Computed values

With DFT-HSE06, we obtain for interstitial Cu in PdSeO3 in C2/m (remark: further charges may be stable) a (+/0) thermodynamic transition level above the valence band edge of 1.82 eV and a (+/0) thermodynamic transition level below the conduction band edge of 0.37 eV.
Calculations on the (112) surface of Ba2InGa4Al3 in P-4m2 (ending in Al over Ga) with DFT-r2SCAN yield an isotropic part of the surface stress tensor (positive for tension) of 1.5 N/m.
Calculations on the point defect In_i in Mg2In2Se5 in #164 with r²SCAN+rVV10 with HSE06 band edges yield a (3+/+) thermodynamic transition level above the valence band edge of 0.92 eV, a (3+/+) thermodynamic transition level below the conduction band edge of 0.53 eV, a (+/0) thermodynamic transition level above the valence band edge of 1.43 eV and a (+/0) thermodynamic transition level below the conduction band edge of 0.01 eV.
With r²SCAN+rVV10, we obtain for a (10-1)-oriented Sn5S6 surface in #12 (outermost layer Sn5S6, subsurface Sn5S6) a work function Φ of 4.63 eV.
Calculations on Na on Mg's site next to Na on Mg's site in MgO in Fm-3m with DFT-HSE06 yield an Eb for Na_Mg[0] + Na_Mg[0] -> (Na_Mg–Na_Mg)[0] (positive = bound) of 0.59 eV, an Eb for Na_Mg[-] + Na_Mg[0] -> (Na_Mg–Na_Mg)[-] (positive = bound) of 0.31 eV and an Eb for Na_Mg[-] + Na_Mg[-] -> (Na_Mg–Na_Mg)[2-] (positive = bound) of -0.41 eV.
Calculations on a (100)-oriented NaAlSi2O6 jadeite surface (outermost layer a half-occupied layer of NaAl, subsurface O) with DFT-r2SCAN yield an isotropic part of the surface stress tensor (positive for tension) of -3.6 N/m.
With r²SCAN+U, we obtain for trirutile CoSb2O6 a magnetic moment of 0.00 μB/atom.
Calculations on a (100)-oriented sulvanite-type Cu3TaS4 surface (outermost layer a half-occupied layer of Cu, subsurface 2 S, from the bulk band edges) with DFT-r2SCAN yield an electron affinity of 2.65 eV.
With DFT-HSE06, we obtain for Cl_i-Sb_Si in diamond cubic Si (remark: Sb_Si–Cl_i(+2) is lower with its parts further apart) an Eb for Sb_Si[+] + Cl_i[+] -> (Sb_Si–Cl_i)[2+] (positive = bound) of -0.45 eV.
With DFT-r2SCAN, we obtain for a (001)-oriented Sc2PtCuGa4 surface in #38 (outermost layer Cu, subsurface 2 Ga) a work function Φ of 4.47 eV.
Calculations on a (110)-oriented luzonite-type Ga0.75Al0.25As surface (outermost layer GaAlAs2, subsurface Ga2As2, from the bulk band edges) with DFT-HSE06 yield an ionization energy of 5.41 eV.
With DFT-HSE06, we obtain for the (0001) surface of CaAl2As2O7 in R32 (ending in half a plane of Ca over 3 O, from the bulk band edges) an electron affinity of 0.54 eV.
With DFT-r2SCAN, we obtain for a dilute Pt solute in Cu3Sn in P63/mmc (remark: it replaces Cu; with a chemical potential of 0.0 eV for the replaced atom) a solution energy relative to the elemental solute of -0.81 eV.
Calculations on Li on Zn's site in Zn3O(SO4)2 in P21/m (site 2e at 0.37 0.25 0.26) with r²SCAN with HSE06 band edges (remark: further charges may be stable) yield a photoluminescence linewidth at 300 K for recombination of a conduction-band electron with the defect in charge state 0 of 0.74 eV.
Calculations on the point defect Vac_In in Ca3In2Si3O12 garnet with r²SCAN with HSE06 band edges yield a photoluminescence linewidth at 300 K for recombination of a conduction-band electron with the defect in charge state -2 of 0.78 eV.
Calculations on the point defect Cl_O in SrBi2O4 in #12 (Wyckoff position 4i (0.21, 0, 0.85), at the chemical potential limit that most favours the defect) with r²SCAN+rVV10 with HSE06 band edges (remark: further charges may be stable) yield a defect formation enthalpy with the Fermi energy at midgap of 1.29 eV.
Calculations on the (110) surface of HfTaFe4 in F-43m (ending in half a plane of Fe over HfTaFe2) with DFT-r2SCAN yield an isotropic part of the surface stress tensor (positive for tension) of 1.8 N/m.
Calculations on the point defect Vac_In in Ag2InGaO4 in #164 with r²SCAN with HSE06 band edges (remark: further charges may be stable) yield a N_unpaired (q = +1) of 0.00, a N_unpaired (q = -2) of 1 and a N_unpaired (q = -3) of 0.00.
With DFT-r2SCAN, we obtain for Pd6Pt3Sn in P21/m a N(EF) with SOC of 1.09 per eV per atom.
With DFT-r2SCAN, we obtain for a (010)-oriented surface of BaMoO3(SeO3) in #14 (outermost layer a half-occupied layer of O, subsurface O, Mo, a half-occupied layer of O and Se, from the bulk band edges) an electron affinity of 4.82 eV.
Calculations on the point defect Sb_Se in Na3SiSe4 in #14 (Wyck. 4e, frac. coords [0.48, 0.15, 0.22]) with r²SCAN+rVV10 with HSE06 band edges yield a N_unpaired (q = +1) of 0.00, a N_unpaired (q = 0) of 1 and a N_unpaired (q = -1) of 0.00.
With r²SCAN with HSE06 band edges, we obtain for S on O's site in Sr6Pd5O15 in C2 (site 2b at 0 0.32 0.5, in equilibrium with the phases into which the crystal would decompose) (remark: further charges may be stable) a formation energy at the VBM for charge state 0 of 8.54 eV.
With DFT-r2SCAN, we obtain for a (110)-oriented La3Ta2N5Se2 surface in #139 (outermost layer a half-occupied layer of N, subsurface La3Ta2NSe2) a displacement of surface nitrogen atoms away from the middle of the slab of -0.52 Å.
Calculations on a (110)-oriented La2MgTe4 surface in #122 (outermost layer a half-occupied layer of Mg, subsurface LaTe, from the bulk band edges) with DFT-HSE06 yield an ionization energy of 4.78 eV.